## sinoite (disilicon dinitride oxide), pair made of interstitial H and P replacing Si, charge -1, spin 1/2, about C1 symmetry, nucleus: N with 2 Si at 1.64 to 1.65 Å, 2.76 Å from the atom with the most spin
DFT-HSE06 results
remark: this charge is never the stable one
principal component of A(¹⁴N) with the smallest absolute value: 15.7 MHz
¹⁴N principal hyperfine coupling constant (middle by magnitude): 15.8 MHz
largest-magnitude principal component of the nitrogen-14 hyperfine interaction: 24.5 MHz
core-polarization correction to the ¹⁴N Fermi-contact hyperfine coupling: -2.52 MHz

## a-In–Ga–Zn–O with cation ratio In:Ga:Zn = 10:1:1, O atom (bonded to 4 In at 2.07 to 2.41 Å), quenched structure 4, no defects
LAK on r2SCAN geometries results
remark: such values missed their lab check; a learned potential made the glass
¹⁷O quadrupolar coupling constant C_Q: -1.56 MHz

## amorphous SiO2 with 4.1 OH per nm², reaction O-H* + Hf(NMe2)4 → O-Hf(NMe2)3* + HNMe2 (Hf(NMe2)4 = tetrakis(dimethylamido)hafnium) at a full inhibitor layer of bis(dimethylamino)dimethylsilane (bound by SiMe2(NMe2)2 + H* → SiC4H12N* + C2H7N; 2.1 per nm²), less one molecule per cell,, 1.45 nm² cell, gas at 10 Pa
transition-state theory on ωB97M-V//r2SCAN+rVV10 results
remark: not checked against measurements; one patch of a glass that a learned potential made; the reference layer relaxed to a lower form; the slab has a lower form; with estimated vibrations
Arrhenius activation energy for desorption of the gaseous product at 250 °C: 0.62 eV
decadic logarithm of the rate constant for release of the gaseous product from the surface in s⁻¹ at 250 °C: 10.8

## monoclinic hafnium dioxide, pair made of interstitial Li and N replacing O, ground-state configuration in each charge state
DD-r2SCAN results
remark: the pair may not be bound; not checked against measurements
lowest eigenvalue of the elastic dipole tensor in charge state +2, with the Fermi level at the VBM (positive for lattice expansion): 2.2 eV
middle principal elastic dipole moment at charge +2, Fermi level at VBM (sign convention: positive expands the crystal): 11.1 eV
P<sub>1</sub> in the +2 charge state for E<sub>F</sub> = E<sub>v</sub> (elastic dipole principal values ordered P<sub>1</sub> ≥ P<sub>2</sub> ≥ P<sub>3</sub>, positive for dilatation of the crystal): 12.1 eV

## gas-phase dissociative ionization e⁻ + SiMe(OSiH3) → Si(OSiH3) + CH3⁺ + 2 e⁻
PBE0-D3(BJ)//ωB97X-D3(BJ) results
remark: not checked against measurements
minimum energy thermochemically required for the reaction at 0 K: 13.06 eV

## h-BN on monolayer MoS2, B atom (bonded to 3 N at 1.44 Å; 1.8 Å into the h-BN from the interface) in a stack
HSE06 on HSE06+D3(BJ) geometries results
remark: one small model of the interface
ground-state IAO charge of B: 0.45 e

## low-density amorphous structure of InGaZnO<sub>4</sub> at 5.53 grams per cubic centimetre, Zn atom (neighbours O at 1.91, 1.91, 1.93 and 2.09 Å; nearest metal Zn at 2.87 Å; 2.53 Å from the defect) at interstitial H (charge 0; as H on metal; nearest metals Zn at 1.8 Å, In at 2.4 Å, Zn at 2.5 Å, In at 2.9 Å and Ga at 3.2 Å)
DFT-r2SCAN results
remark: a learned potential made the glass; this form is never the stable one in HSE06
s-orbital spin population in the atom's PAW sphere: -0.002 electrons
n<sub>p</sub>↑ − n<sub>p</sub>↓ within the atomic PAW sphere: -0.002 electrons
d-projected spin population within the atomic PAW sphere: 0.002 electrons

## the aqueous cleavage of the Sn-O bond of Sn(OH)3-OSn(OH)3 (a cluster model of SnO2) by HF2⁻ with NH4⁺, 3 further explicit waters, etchant at 1 mol/L, its parts already together, a path on which the metal first binds the new group
PBE0-D3(BJ)/SMD//B3LYP-D4 results
remark: this method missed its lab check; includes the metal's uptake of water; the metal may hold too few waters; forms with a further bridge, which can be much lower, were left out
relative Gibbs energy of the pre-reactive complex (25 °C, separated reactants as zero): -49.7 kJ mol⁻¹
ΔG‡(TS1) vs. separated reactants (Sn–F formation + H transfer, 25 °C): -26.0 kJ mol⁻¹
free energy of intermediate 1 (bond not yet cleaved, new ligand other than water bound to the metal) at 25 °C with respect to the separated reactants: -86.0 kJ mol⁻¹
Gibbs free energy of TS2 (Sn–F bond formation and 2 H transfers) relative to the separated reactants at 25 °C: -44.2 kJ mol⁻¹
Gibbs free energy change at 25 °C from the separated reactants to the second intermediate, with the bond intact and a new non-water ligand on the metal center: -107.9 kJ mol⁻¹
relative Gibbs energy of TS3 (Sn-O scission, 25 °C, separated reactants = 0): -60.6 kJ mol⁻¹

## polar o-ZrO<sub>2</sub> with 3.12% of the cations replaced by Pb and 1.56% of the O sites left vacant as compensation, stress-free, one Zr<sub>31</sub>PbO<sub>63</sub> SQS, monodomain, 1 = long axis, 3 = polarization direction with fluorite as the nonpolar reference
DFT (LDA) results
remark: not checked against measurements
elastic stiffness constant C<sub>44</sub>: 83 GPa
elastic stiffness constant C<sub>55</sub>: 87 GPa
elastic stiffness constant C<sub>66</sub>: 118 GPa

## TiN(111), with a full layer of O in the places of the next N, and H on one O in three, reaction O-H* + MoCl5 → O-MoCl4* + HCl at a full inhibitor layer of trimethoxy(propyl)silane (bound by Si(nPr)(OMe)3 + H* → SiC5H13O2* + CH4O; 1.8 per nm²), less one molecule per cell,, 1.62 nm² cell, gas at 10 Pa
transition-state theory on optB88-vdW//r2SCAN+rVV10 results
remark: not checked against measurements; each molecule is taken to wait as the bound ion; the adsorbed precursor is ionized, so this holds only at about one per cell; with estimated vibrations
Arrhenius E<sub>a</sub> of the reaction from the adsorbed state at 400 °C: 0.68 eV
log10 k<sub>fwd</sub> (k<sub>fwd</sub> in s⁻¹, adsorbed reactant) at 400 °C: 8.3

## short-circuited HfN(111)/Al<sub>0.67</sub>Sc<sub>0.33</sub>N(0001)/HfN(111) capacitor with a wurtzite film and Hf-terminated electrodes, t<sub>FE</sub> = 8 cation layers, ordered alloy (minority-cation zigzag chains), B1-HfN strained to match the FE, single domain, abrupt electrode/FE interfaces
self-consistent HSE06 on r2SCAN+rVV10 geometries results
remark: not checked against measurements; a band edge is near the Fermi level in r2SCAN+rVV10, so carriers may spill into the film; a hybrid is unreliable in the metal
electric field in the film perpendicular to the interfaces (positive in the polarisation direction): -3.6 MV/cm

## single H trapped at an O vacancy in amorphous Ga–Zn–O with an Ga:Zn cation ratio of 2:1, mean across 4 sites, each next to 2 Ga and 2 Zn, Fermi level at the bottom of the conduction band, with respect to ½O<sub>2</sub> and ½H<sub>2</sub>
DFT-HSE06 results
remark: a learned potential made the glass; not checked against measurements
charged-state formation energy (q = +1): 3.75 eV

## zirconium trialuminide (I4/mmm), Al vacancy, Wyckoff site of multiplicity 4, site symmetry mmm., D0_23 structure
PBEsol + dilute-defect thermodynamics with r2SCAN vibrations results
remark: the same calculation in r2SCAN missed its lab check on diffusion in compounds
base-10 logarithm of the equilibrium number of defects per lattice site at 400 °C in the stoichiometric compound: -13.2
log10 c<sub>eq</sub> (per lattice site) at 400 °C, Al-rich by 0.2 at.%: -15.7
log10 c<sub>eq</sub> (per lattice site) at 400 °C, Zr-rich by 0.2 at.%: -10.9

## diamond-cubic germanium, substitutional Mg atom, at the measured lattice, charge -2, atom: Ge with 3 Ge at 2.42 to 2.43 Å and 1 Mg at 2.50 Å, 2.5 Å from the defect
HSE06 ΔSCF on r2SCAN geometries results
remark: such values missed their lab check; one k-point can split like atoms by about 0.3 eV
E<sub>B</sub>(Ge 2p) − E<sub>B</sub>(Ge 2p, perfect crystal): -1.17 eV

## [VO<sub>2</sub>F<sub>2</sub>]- (solvent: water), singlet, tetrahedral structure
B3LYP-D4/C-PCM with no outer waters results
zero-point vibrational energy (ZPVE): 27.0 kJ mol⁻¹
co-ordination number of the vanadium centre: 4

## aluminum (Fm-3m), Y replacing Al at the coherent twin interface with (111) twin plane, relative to the bulk site
PBEsol on rescaled r2SCAN geometries (VASP) results
remark: not checked against measurements; the reference site may not be converged
E<sub>seg</sub> (hexagonal stacking, 0.0 Å from the fault midplane): -0.065 eV
relative energy of the site with local cubic stacking at a distance of 2.3 Å from the middle of the fault: -0.095 eV

## SiH4 adsorbed on Mo(110) precovered with 10.7 F per nm², 1.12 nm² cell
r2SCAN+rVV10//rev-vdW-DF2 results
remark: the same calculation in rev-vdW-DF2 missed its lab check on clean surfaces; the layer rearranges into a higher form than its reference, and a lower one may exist; an adsorbed state may be short-lived; it may split as it lands; the layer has a lower arrangement that the search missed
E<sub>ad</sub> (negative = bound): -1.61 eV
shift in adsorption energy vs. the clean surface (positive if weaker): 1.18 eV

## amorphous Ga-Zn oxide (Ga:Zn = 5:1), Ga atom (neighbours O at 1.82, 1.84, 1.84 and 1.90 Å; H at 2.16 Å; nearest metal Ga at 2.93 Å; 2.16 Å from the defect) at interstitial H (charge 0; as H on metal; nearest metals Zn at 1.9 Å, Ga at 2.2 Å, Ga at 2.8 Å, Ga at 2.9 Å and Ga at 3.0 Å)
LAK on r2SCAN geometries results
remark: a learned potential made the glass; this form is never the stable one in HSE06
s-orbital spin population in the atom's PAW sphere: -0.005 electrons
n<sub>p</sub>↑ − n<sub>p</sub>↓ within the atomic PAW sphere: -0.003 electrons
d-projected spin population within the atomic PAW sphere: 0.011 electrons

## a-InGaZnO (In:Ga:Zn = 2:1:2) with one O atom replaced by F, on a fourfold O site with Zn (1.93, 1.93 Å) and In (2.16, 2.22 Å) neighbors in the pristine host, Fermi energy at the conduction band edge, with respect to ½F<sub>2</sub> and ½O<sub>2</sub>
HISS results
remark: a learned potential made the glass; not checked against measurements; one site in one model
charged-state formation energy (q = +1): -0.30 eV

## gas-phase reaction Mo(MeCp)(CO)2(NO) + NH3 → Mo(NH2)(CO)2(NO) + MeCpH
r2SCAN-D4//PBE0-D3(BJ) results
remark: not checked against measurements
ΔrH(298 K): 193.4 kJ mol⁻¹

## amorphous In-Ga-O with In:Ga = 2:1, Ga atom (bonded to 4 O at 1.84 to 1.95 Å), quenched structure 2, no defects
r2SCAN with semicore states results
remark: such values missed their lab check; a learned potential made the glass
⁷¹Ga C_Q: 29.1 MHz

## an isolated pair of neutral Br and Sr atoms, lowest electronic state found, spin-unrestricted
scalar-relativistic r2SCAN results
N↑ − N↓ at 1.3 Å separation: 3
N↑ − N↓ at 1.4 Å separation: 1
N↑ − N↓ at 1.5 Å separation: 1
N↑ − N↓ at 1.6 Å separation: 1
N↑ − N↓ at 1.8 Å separation: 1
N↑ − N↓ at 2 Å separation: 1

## reaction SiH2I2* → SiHI2* + H* on Si-terminated ZrSi2(021) (axes c < a < b)
optB88-vdW//rev-vdW-DF2 results
remark: not checked against measurements
reaction energy for separately adsorbed reactants and products: -1.19 eV

## (2×2)-O/Ru(0001) (1/4 ML O, hcp) with an additional 11.9 Cl nm⁻² adsorbed, removal of one surface atom as RuOCl4(g), A = 1.01 nm² per surface cell
rev-vdW-DF2//r2SCAN+rVV10 results
remark: not checked against measurements; a rebuilt layer, which a real surface needn't reach; an upper bound; r2SCAN+rVV10's magnetism here may be an artefact
removal energy at the easiest site found, with any ligands taken from the surface: 2.83 eV

## first intermediate of Si–O bond scission in Si(OSiH<sub>3</sub>)F<sub>2</sub>-OSiH<sub>3</sub> (SiO<sub>2</sub> cluster model) by HF in water, 4 further explicit waters, etchant at 1 mol/L, associative path; at this point: adduct
B3LYP-D4/C-PCM results
length of the Si–O bond to the leaving group: 1.671 Å

## gas-phase reaction Ru(EtCp)(dmpd) + NH3 → Ru(dmpd)(NH2) + EtCpH, dmpd: 2,4-dimethylpentadienyl
transition-state theory on ωB97M-V//PBE0-D3(BJ) results
remark: not checked against measurements; the saddle lies below the separated products; the barrier from the reactants' complex may be much higher
log10(k<sub>obs</sub>/s⁻¹) under pseudo-first-order conditions, 100 Pa co-reactant, 200 °C: -20.5
log10(k<sub>obs</sub>/s⁻¹) under pseudo-first-order conditions, 100 Pa co-reactant, 300 °C: -16.6
log10(k<sub>obs</sub>/s⁻¹) under pseudo-first-order conditions, 100 Pa co-reactant, 400 °C: -13.8

## Si lattice diffusion in face-centred cubic Cu
DFT-PBEsol results
remark: the same calculation in r2SCAN missed its lab check
E<sub>m</sub> of the substitutional Si–Cu vacancy pair: 0.73 eV

## [ZnBr(H<sub>2</sub>O)<sub>5</sub>]+ (solvent: water), octahedral coordination, spin singlet
B3LYP-D4/C-PCM with 12 explicit outer waters results
d<sub>avg</sub>(Zn–Br): 2.629 Å
average Zn–O<sub>w</sub> bond distance: 2.159 Å
total number of HBs donated to the outer solvating waters: 10
number of solute–outer water hydrogen bonds with the solute as acceptor: 7

## an isolated pair of neutral Fe and Co atoms, lowest electronic state found, relative to the separate atoms
scalar-relativistic Hartree-Fock results
remark: not checked against measurements
pair potential V(r) at r = 0.25 Å: 7592.0 eV
pair potential V(r) at r = 0.3 Å: 4896.4 eV
pair potential V(r) at r = 0.35 Å: 3332.5 eV
pair potential V(r) at r = 0.4 Å: 2365.5 eV
pair potential V(r) at r = 0.45 Å: 1631.1 eV
pair potential V(r) at r = 0.5 Å: 1133.2 eV

## wurtzite aluminum nitride (P6<sub>3</sub>mc), pair made of the N vacancy and C replacing N, charge +3, spin 1/2, about Cs symmetry, nucleus: Al with 3 N at 1.87 to 1.88 Å and 1 C at 2.08 Å, 2.08 Å from the atom with the most spin, mean of 2 alike
r2SCAN on HSE06 geometries results
²⁷Al C<sub>Q</sub>: 8.58 MHz
net spin within the atom's Voronoi cell: 0.051 electrons

## lone chromium atom on a free-standing one-layer 1H-WS<sub>2</sub> membrane with a top-side S vacancy dimer
r2SCAN+rVV10 results
remark: this method missed its lab check
−ΔE<sub>ads</sub> at the most stable site, relative to the free atom: 2.75 eV
relative energy of the permeation transition state (reference: isolated atom): 0.93 eV
energy relative to bulk Cr at its deepest site: 1.00 eV
relative energy of the pass-through transition state (zero: Cr atom in its bulk): 4.68 eV
energy relative to an adatom on the pristine sheet at its deepest site: -1.70 eV
energy at the through-sheet saddle point with respect to an adatom on the defect-free sheet: 1.98 eV

## a-In–Ga–Zn–O with cation ratio In:Ga:Zn = 4:2:3, O atom (bonded to 2 In and 2 Ga; 2.98 Å from the defect) at an O vacancy (charge 0; the missing O was bonded to 1 In, 1 Ga and 1 Zn; nearest metals Ga at 1.5 Å, Zn at 1.6 Å, In at 2.1 Å, In at 3.2 Å and In at 3.4 Å)
LAK on r2SCAN geometries results
remark: such values missed their lab check; a learned potential made the glass; the sign means little, as η is near 1
¹⁷O quadrupolar coupling constant C_Q: 2.23 MHz